Calculated properties

Compound & Symmetry & Functional & Result \\
\hline
trigonal ScCoNiZnO₅ & P3m1 & r2SCAN+U & atomic volume 10.7 Å3/atom \\
orthorhombic TaAl₃Li₆F₂₀ & Cmm2 & GW (G₀W₀@r2SCAN) & computed energy band gap 7.37 eV \\
triclinic ZnAg₂SiS₄ & P1 & r2SCAN & atomic volume 20.8 Å3/atom \\
orthorhombic CuCa₃O₄ & Pmmm & r2SCAN & mass per unit volume 4.01 g/cm3; energy above the convex hull of competing phases 20 meV per atom; cohesive energy per atom 5.29 eV/atom \\
W6TcSi2 & I4/mmm & r2SCAN & mass per unit volume 15.55 g/cm3; energy above the convex hull of competing phases 114 meV per atom; cohesive energy per atom 7.12 eV/atom; electronic density of states at the Fermi level N(EF) 0.43 per eV per atom \\
CsCr3O8 & P-3m1 & r2SCAN+U & enthalpy of formation -1.96 eV/atom \\
monoclinic ZrZnBi₂O₆ & P2₁/c & r2SCAN+rVV10 & computed energy band gap 3.39 eV \\
tetragonal Ta₃Sc & P4/nmm & r2SCAN & atomic volume 19.8 Å3/atom \\
orthorhombic Zr₂GeN₄ & Pbam & r2SCAN & atomic volume 11.1 Å3/atom \\
trigonal Be₄CaCN₂ & P3̄m1 & r2SCAN & modulus of elasticity in shear 100 GPa; Young's modulus (Y) 251 GPa \\
rhombohedral Pb₂Ra₅Te₄ & R3̄m & optB86b-vdW & enthalpy of formation -1.35 eV/atom \\
monoclinic Ca₃Ba₂O₅ & P2₁/m & r2SCAN & enthalpy of formation -2.94 eV/atom \\